Relaxed structures from a DFT study of these cases:
- the reaction Sc(CH3CN)* + CH3CN(g) → Sc(CH3CN)2* at a top Sc atom (originally bonded to 5 F) on ScF3(100) at its fivefold site
- the reaction Sc(CH3CN)2* + 3 F* → Sc vacancy + ScF3(CH3CN)2(g) at a top Sc atom (originally bonded to 5 F) on ScF3(100) at its fivefold site
- the reaction Sc* + 3 F* → Sc vacancy + ScF3(g) at a top Sc atom (originally bonded to 5 F) on ScF3(100) at its fivefold site
- the reaction Sc* + 3 F* + 2 CH3CN(g) → Sc vacancy + ScF3(CH3CN)2(g) at a top Sc atom (originally bonded to 5 F) on ScF3(100) at its fivefold site
- the etch reaction ScF3(s) + 2 CH3CN(g) → ScF3(CH3CN)2(g) of bulk ScF3 (Pm-3m)
- a top Sc atom (originally bonded to 5 F) carrying 1 CH3CN on ScF3(100) at its fivefold site
- a top Sc atom (originally bonded to 5 F) carrying 2 CH3CN on ScF3(100) at its fivefold site

They can include metastable forms and reference structures, such as a clean host or a free molecule. Learned potentials proposed many of the starting structures, and made any amorphous part.

A slab (4 C, 90 F, 6 H, 2 N and 30 Sc atoms), relaxed in r2SCAN+rVV10 with the first 35 atoms held:
132
Lattice="12.7155 0 0 0 12.7155 0 0 0 32.5" pbc="T T F"
F 8.837 1.39 6.002
F 1.21 3.934 6.002
F 6.298 6.477 6
F 11.379 9.02 6.001
F 3.749 11.561 6.002
Sc 8.912 1.263 7.825
Sc 1.282 3.806 7.824
Sc 6.368 6.349 7.822
Sc 11.455 8.892 7.823
Sc 3.825 11.435 7.824
F 10.866 0.598 7.906
F 0.639 1.844 7.917
F 3.237 3.141 7.907
F 5.725 4.387 7.915
F 8.323 5.684 7.906
F 10.812 6.931 7.918
F 0.694 8.227 7.903
F 3.183 9.474 7.919
F 5.78 10.771 7.904
F 8.268 12.017 7.918
F 4.487 0.663 8.087
F 6.963 1.904 8.101
F 9.573 3.205 8.089
F 12.049 4.447 8.099
F 1.943 5.748 8.091
F 4.419 6.989 8.096
F 7.029 8.292 8.088
F 9.506 9.533 8.1
F 12.117 10.835 8.087
F 1.877 12.076 8.102
Sc 0.005 0.001 8.293
Sc 5.091 2.544 8.293
Sc 10.177 5.087 8.293
Sc 2.548 7.63 8.292
Sc 7.634 10.173 8.293
F 1.313 3.702 9.969
F 6.427 6.203 9.961
F 11.551 8.8 9.954
F 3.913 11.302 9.967
F 8.955 1.187 10.051
F 12.644 0.138 10.206
F 5.057 2.69 10.207
F 10.081 5.18 10.209
F 2.454 7.778 10.208
F 7.533 10.325 10.202
Sc 1.272 3.809 11.921
Sc 6.358 6.348 11.906
F 6.969 8.265 11.916
Sc 11.45 8.896 11.901
F 9.527 9.504 11.947
Sc 3.829 11.438 11.915
F 1.91 12.045 11.925
F 4.439 0.644 11.968
F 12.067 4.418 12.022
F 1.871 5.739 12.007
F 4.43 6.957 11.962
F 12.071 10.811 12.018
Sc 8.912 1.256 12.058
F 6.975 1.883 12.101
F 3.182 3.215 12.113
F 9.521 3.199 12.113
F 10.848 6.989 12.086
F 10.843 0.644 12.231
F 0.681 1.899 12.212
F 5.752 4.447 12.233
F 8.264 5.752 12.222
F 0.642 8.296 12.236
F 3.215 9.531 12.218
F 5.725 10.817 12.239
F 8.295 12.041 12.226
Sc 5.085 2.538 12.262
Sc 10.174 5.089 12.265
Sc 2.547 7.626 12.264
Sc 7.634 10.151 12.254
Sc 0.022 12.705 12.261
F 1.264 3.929 14.001
F 6.261 6.563 13.969
F 11.298 8.972 13.967
F 3.716 11.63 13.981
F 8.878 1.318 14.078
F 4.905 2.473 14.215
F 10.32 5.217 14.219
F 2.641 7.494 14.223
F 7.665 9.862 14.198
F 0.232 12.522 14.205
F 10.877 0.687 15.813
F 8.164 12.059 15.809
F 6.955 1.815 15.919
F 9.653 3.154 15.914
Sc 1.292 3.817 15.915
Sc 6.354 6.375 15.87
Sc 11.429 8.886 15.872
Sc 3.794 11.461 15.889
F 0.595 8.261 16.039
Sc 8.917 1.238 16.116
F 0.7 1.934 16.145
F 5.747 4.493 16.084
F 8.219 5.719 16.103
F 3.19 9.573 16.081
F 5.647 10.776 16.128
F 4.416 0.577 16.345
Sc 5.118 2.524 16.32
F 3.142 3.195 16.271
F 12.165 4.443 16.334
Sc 10.18 5.048 16.318
F 1.918 5.671 16.288
F 4.505 6.966 16.334
F 10.838 7.037 16.278
Sc 2.545 7.633 16.348
F 6.987 8.194 16.33
F 9.591 9.518 16.3
Sc 7.62 10.182 16.296
F 12.058 10.727 16.287
F 1.954 12.032 16.34
Sc 12.704 12.712 16.303
N 9.538 12.681 17.95
N 8.376 2.359 18.062
F 12.593 0.034 18.158
F 5.258 2.689 18.169
F 9.983 5.05 18.171
F 2.406 7.806 18.176
F 7.64 10.28 18.153
C 9.924 11.924 18.719
C 8.033 3.053 18.909
H 9.871 10.019 19.505
H 11.488 10.815 19.477
C 10.42 10.95 19.652
H 8.086 4.899 19.82
H 6.509 4.033 19.884
C 7.593 3.936 19.953
H 10.267 11.297 20.674
H 7.861 3.526 20.927

A slab (4 C, 90 F, 6 H, 2 N and 30 Sc atoms), relaxed in r2SCAN+rVV10 with the first 35 atoms held:
132
Lattice="12.7155 0 0 0 12.7155 0 0 0 32.5" pbc="T T F"
F 8.837 1.39 6.002
F 1.21 3.934 6.002
F 6.298 6.477 6
F 11.379 9.02 6.001
F 3.749 11.561 6.002
Sc 8.912 1.263 7.825
Sc 1.282 3.806 7.824
Sc 6.368 6.349 7.822
Sc 11.455 8.892 7.823
Sc 3.825 11.435 7.824
F 10.866 0.598 7.906
F 0.639 1.844 7.917
F 3.237 3.141 7.907
F 5.725 4.387 7.915
F 8.323 5.684 7.906
F 10.812 6.931 7.918
F 0.694 8.227 7.903
F 3.183 9.474 7.919
F 5.78 10.771 7.904
F 8.268 12.017 7.918
F 4.487 0.663 8.087
F 6.963 1.904 8.101
F 9.573 3.205 8.089
F 12.049 4.447 8.099
F 1.943 5.748 8.091
F 4.419 6.989 8.096
F 7.029 8.292 8.088
F 9.506 9.533 8.1
F 12.117 10.835 8.087
F 1.877 12.076 8.102
Sc 0.005 0.001 8.293
Sc 5.091 2.544 8.293
Sc 10.177 5.087 8.293
Sc 2.548 7.63 8.292
Sc 7.634 10.173 8.293
F 1.374 3.697 9.969
F 6.411 6.229 9.968
F 11.549 8.819 9.967
F 3.897 11.313 9.973
F 8.958 1.207 10.068
F 12.636 0.11 10.212
F 5.011 2.68 10.206
F 10.059 5.18 10.195
F 2.426 7.769 10.207
F 7.56 10.317 10.204
F 12.062 4.45 11.815
Sc 1.253 3.818 11.917
Sc 6.355 6.352 11.935
F 4.432 6.996 11.894
Sc 11.464 8.898 11.916
Sc 3.829 11.437 11.923
F 4.455 0.636 11.981
F 7.022 8.257 11.952
F 9.561 9.56 11.996
F 1.917 12.081 11.976
Sc 8.899 1.264 12.073
F 6.974 1.915 12.091
F 1.896 5.727 12.053
F 8.263 5.699 12.116
F 10.788 7.013 12.079
F 12.111 10.802 12.081
F 10.82 0.618 12.247
F 0.638 1.915 12.183
F 3.148 3.192 12.193
F 9.549 3.195 12.171
F 5.719 4.448 12.204
Sc 10.18 5.094 12.216
F 0.642 8.256 12.231
F 3.18 9.543 12.21
F 5.721 10.788 12.217
F 8.259 12.065 12.226
Sc 0.014 0.001 12.269
Sc 5.07 2.545 12.253
Sc 2.562 7.623 12.263
Sc 7.642 10.154 12.254
F 1.043 3.941 14.006
F 6.133 6.543 13.966
F 11.385 8.882 13.999
F 3.762 11.588 14.001
F 8.842 1.326 14.114
F 10.781 5.116 14.121
F 4.947 2.45 14.208
F 2.701 7.503 14.227
F 7.696 9.918 14.201
F 0.192 12.627 14.227
F 8.453 5.848 14.781
F 9.523 3.265 15.828
Sc 6.702 6.267 15.831
F 10.854 0.756 15.935
Sc 1.136 3.88 15.922
Sc 11.553 8.866 15.902
Sc 3.836 11.451 15.91
F 8.252 12.061 15.856
F 5.959 4.414 16.037
Sc 9.968 5.183 15.954
Sc 8.873 1.28 16.147
F 6.896 1.747 16.057
F 3.048 3.256 16.129
F 3.275 9.549 16.142
F 0.702 8.229 16.152
F 12.128 10.735 16.221
F 5.712 10.797 16.16
Sc 12.71 0.018 16.324
F 4.383 0.597 16.339
F 0.641 1.985 16.261
Sc 5.041 2.566 16.287
F 1.877 5.686 16.27
F 4.734 6.874 16.286
F 10.81 7.025 16.323
Sc 2.772 7.556 16.345
F 7.196 8.148 16.252
F 9.705 9.535 16.298
Sc 7.702 10.162 16.292
F 1.968 12.033 16.315
F 11.973 4.494 16.441
F 8.333 5.637 17.144
N 9.408 0.109 18.065
N 8.395 2.596 18.081
F 5.055 2.76 18.144
F 2.664 7.647 18.182
F 7.72 10.225 18.155
F 12.564 12.671 18.179
C 7.869 3.277 18.843
C 9.801 12.062 18.827
H 9.815 10.13 19.529
H 6.121 4.015 19.622
H 7.484 5.172 19.584
H 11.385 11.014 19.621
C 10.303 11.08 19.748
C 7.194 4.138 19.777
H 7.455 3.867 20.799
H 10.075 11.372 20.773

A slab (4 C, 90 F, 6 H, 2 N and 30 Sc atoms), relaxed in r2SCAN+rVV10 with the first 35 atoms held:
132
Lattice="12.7155 0 0 0 12.7155 0 0 0 32.5" pbc="T T F"
F 8.837 1.39 6.002
F 1.21 3.934 6.002
F 6.298 6.477 6
F 11.379 9.02 6.001
F 3.749 11.561 6.002
Sc 8.912 1.263 7.825
Sc 1.282 3.806 7.824
Sc 6.368 6.349 7.822
Sc 11.455 8.892 7.823
Sc 3.825 11.435 7.824
F 10.866 0.598 7.906
F 0.639 1.844 7.917
F 3.237 3.141 7.907
F 5.725 4.387 7.915
F 8.323 5.684 7.906
F 10.812 6.931 7.918
F 0.694 8.227 7.903
F 3.183 9.474 7.919
F 5.78 10.771 7.904
F 8.268 12.017 7.918
F 4.487 0.663 8.087
F 6.963 1.904 8.101
F 9.573 3.205 8.089
F 12.049 4.447 8.099
F 1.943 5.748 8.091
F 4.419 6.989 8.096
F 7.029 8.292 8.088
F 9.506 9.533 8.1
F 12.117 10.835 8.087
F 1.877 12.076 8.102
Sc 0.005 0.001 8.293
Sc 5.091 2.544 8.293
Sc 10.177 5.087 8.293
Sc 2.548 7.63 8.292
Sc 7.634 10.173 8.293
F 1.371 3.704 9.961
F 6.418 6.238 9.979
F 11.545 8.824 9.98
F 3.902 11.309 9.962
F 8.956 1.205 10.057
F 12.635 0.104 10.21
F 5.028 2.681 10.206
F 10.056 5.202 10.194
F 2.429 7.767 10.207
F 7.564 10.303 10.207
F 12.086 4.513 11.814
Sc 1.26 3.826 11.907
F 4.457 7.053 11.901
Sc 11.468 8.902 11.933
Sc 3.835 11.442 11.908
F 4.512 0.623 11.966
Sc 6.361 6.353 11.951
F 7.081 8.242 11.985
F 9.582 9.611 12.016
F 1.938 12.135 11.952
Sc 8.908 1.266 12.06
F 6.997 1.964 12.115
F 9.609 3.179 12.14
F 8.247 5.635 12.143
F 1.954 5.717 12.057
F 10.743 7.033 12.103
F 12.164 10.791 12.105
F 10.815 0.573 12.23
F 0.589 1.941 12.166
F 3.136 3.145 12.169
F 5.67 4.466 12.205
Sc 10.185 5.097 12.215
F 0.631 8.213 12.234
F 3.137 9.567 12.2
F 5.709 10.746 12.213
F 8.215 12.087 12.213
Sc 0.024 0.008 12.263
Sc 5.074 2.547 12.255
Sc 2.57 7.631 12.263
Sc 7.647 10.159 12.261
F 1.058 3.947 13.995
F 6.135 6.531 13.981
F 11.395 8.889 14.023
F 3.753 11.61 13.976
F 8.899 1.323 14.097
F 10.758 5.09 14.127
F 4.899 2.451 14.206
F 2.712 7.531 14.227
F 7.702 9.974 14.214
F 0.235 12.67 14.223
F 8.494 6.032 14.802
F 9.358 3.351 15.792
F 10.823 0.574 15.938
Sc 1.138 3.905 15.908
Sc 6.707 6.317 15.861
Sc 11.566 8.88 15.929
Sc 3.867 11.479 15.88
F 8.382 12.076 15.907
F 6.976 1.969 15.951
Sc 9.941 5.231 15.959
Sc 8.91 1.328 16.121
F 5.88 4.492 16.055
F 0.718 8.239 16.146
F 5.744 10.846 16.118
F 3.036 3.257 16.177
F 3.293 9.586 16.157
F 12.197 10.735 16.233
Sc 0.018 0.011 16.313
F 4.47 0.603 16.318
F 0.588 2.02 16.26
Sc 5.071 2.614 16.284
F 1.886 5.706 16.259
F 4.742 6.952 16.291
Sc 2.779 7.588 16.346
F 7.202 8.198 16.282
F 9.72 9.545 16.327
Sc 7.739 10.199 16.308
F 2.012 12.087 16.318
F 11.97 4.5 16.449
F 10.836 7.037 16.355
F 8.301 5.626 17.133
N 10.192 2.147 17.972
N 7.863 0.748 18.098
F 5.089 2.583 18.148
F 12.647 0.092 18.177
F 2.652 7.667 18.184
F 7.581 10.356 18.158
C 11.028 2.302 18.745
C 7.056 0.384 18.827
H 0.324 2.337 19.219
H 5.099 0.454 19.456
H 5.905 11.558 19.558
C 12.08 2.499 19.708
C 6.017 12.633 19.703
H 12.025 3.503 20.127
H 11.983 1.759 20.502
H 6.279 0.118 20.742

A slab (4 C, 90 F, 6 H, 2 N and 30 Sc atoms), relaxed in r2SCAN+rVV10 with the first 35 atoms held:
132
Lattice="12.7155 0 0 0 12.7155 0 0 0 32.5" pbc="T T F"
F 8.837 1.39 6.002
F 1.21 3.934 6.002
F 6.298 6.477 6
F 11.379 9.02 6.001
F 3.749 11.561 6.002
Sc 8.912 1.263 7.825
Sc 1.282 3.806 7.824
Sc 6.368 6.349 7.822
Sc 11.455 8.892 7.823
Sc 3.825 11.435 7.824
F 10.866 0.598 7.906
F 0.639 1.844 7.917
F 3.237 3.141 7.907
F 5.725 4.387 7.915
F 8.323 5.684 7.906
F 10.812 6.931 7.918
F 0.694 8.227 7.903
F 3.183 9.474 7.919
F 5.78 10.771 7.904
F 8.268 12.017 7.918
F 4.487 0.663 8.087
F 6.963 1.904 8.101
F 9.573 3.205 8.089
F 12.049 4.447 8.099
F 1.943 5.748 8.091
F 4.419 6.989 8.096
F 7.029 8.292 8.088
F 9.506 9.533 8.1
F 12.117 10.835 8.087
F 1.877 12.076 8.102
Sc 0.005 0.001 8.293
Sc 5.091 2.544 8.293
Sc 10.177 5.087 8.293
Sc 2.548 7.63 8.292
Sc 7.634 10.173 8.293
F 1.367 3.698 9.962
F 6.416 6.235 9.978
F 11.54 8.817 9.979
F 3.898 11.304 9.962
F 8.952 1.203 10.059
F 12.638 0.11 10.21
F 5.03 2.683 10.206
F 10.06 5.206 10.195
F 2.429 7.772 10.206
F 7.567 10.304 10.207
F 12.081 4.5 11.816
Sc 1.258 3.823 11.909
F 4.453 7.043 11.899
Sc 11.467 8.899 11.932
Sc 3.834 11.438 11.907
F 4.504 0.622 11.957
F 1.946 5.716 12.045
Sc 6.359 6.35 11.95
F 7.073 8.241 11.98
F 9.578 9.598 12.02
F 1.934 12.122 11.957
Sc 8.906 1.263 12.062
F 6.993 1.951 12.121
F 9.597 3.179 12.136
F 8.248 5.642 12.138
F 10.751 7.027 12.117
F 12.155 10.791 12.089
F 10.816 0.578 12.228
F 0.598 1.934 12.182
F 3.136 3.149 12.164
F 5.676 4.46 12.211
Sc 10.182 5.093 12.216
F 0.632 8.215 12.231
F 3.143 9.562 12.209
F 5.71 10.749 12.207
F 8.222 12.08 12.219
Sc 0.022 0.004 12.264
Sc 5.071 2.543 12.254
Sc 2.568 7.626 12.262
Sc 7.645 10.155 12.261
F 1.061 3.961 13.995
F 6.134 6.534 13.98
F 11.406 8.902 14.023
F 3.764 11.615 13.975
F 8.904 1.323 14.101
F 10.75 5.068 14.129
F 4.886 2.44 14.203
F 2.705 7.514 14.226
F 7.687 9.967 14.213
F 0.221 12.643 14.225
F 8.485 5.999 14.8
F 9.367 3.333 15.83
F 10.818 0.566 15.95
F 6.97 1.968 15.934
Sc 1.134 3.899 15.909
Sc 6.704 6.307 15.86
Sc 11.566 8.875 15.929
Sc 3.864 11.472 15.878
F 8.381 12.062 15.9
F 5.876 4.484 16.049
Sc 9.94 5.218 15.964
Sc 8.898 1.312 16.126
F 0.716 8.229 16.145
F 3.288 9.578 16.133
F 5.74 10.837 16.138
F 0.585 2.01 16.229
F 3.031 3.249 16.17
Sc 0.016 0.006 16.315
F 4.471 0.594 16.325
Sc 5.065 2.607 16.279
F 1.886 5.698 16.272
F 4.739 6.942 16.291
F 10.831 7.031 16.342
Sc 2.776 7.581 16.344
F 7.201 8.187 16.28
F 9.716 9.536 16.316
Sc 7.736 10.186 16.308
F 12.193 10.727 16.257
F 2.01 12.079 16.315
F 11.965 4.493 16.449
F 8.303 5.623 17.136
N 10.142 2.071 18.017
N 7.795 0.721 18.078
F 5.079 2.587 18.143
F 12.665 0.1 18.18
F 2.657 7.686 18.18
F 7.597 10.337 18.16
C 6.973 0.347 18.786
C 10.908 2.158 18.869
H 5.006 0.411 19.385
H 0.153 2.245 19.527
H 5.804 11.509 19.462
C 5.917 12.581 19.633
C 11.862 2.265 19.942
H 11.697 3.183 20.504
H 11.756 1.402 20.599
H 6.164 0.038 20.681

A molecule (4 C, 3 F, 6 H, 2 N and 1 Sc atoms), relaxed in r2SCAN+rVV10:
16
pbc="F F F"
Sc -0.025 0.001 0.007
F 0.716 -1.156 -1.274
F -1.875 -0.012 0.324
F 1.081 1.172 0.973
N -0.309 1.626 -1.634
C -0.44 2.426 -2.446
C -0.604 3.43 -3.467
H 0.346 3.932 -3.647
H -1.342 4.165 -3.147
H -0.942 2.964 -4.392
N 0.274 -1.624 1.642
C 0.433 -2.425 2.447
C 0.633 -3.432 3.46
H 0.019 -4.304 3.239
H 0.353 -3.035 4.435
H 1.681 -3.729 3.482
